{"compound": "CeCuOTe", "space_group": "P4/nmm", "system": "(100) surface, 12.1 Å film", "method": "MACE-MPA-0 (machine-learned potential)", "E_surf [J m⁻²]": 0.57}
{"compound": "CdHgZnS3", "space_group": "P1", "system": "neutral S vacancy (site 2 of 4), 24-atom cell", "method": "rev-vdW-DF2", "average outward relaxation of the first-neighbor shell around the defect [Å]": -0.248, "largest host-atom relaxation distance [Å]": 1.640}